MS-B86bl predicts that cubic TiRh7 [Fm-3m] has a density of electronic states g(E) within roughly 0.2 eV on either side of the Fermi level of 0.817 states/eV per atom.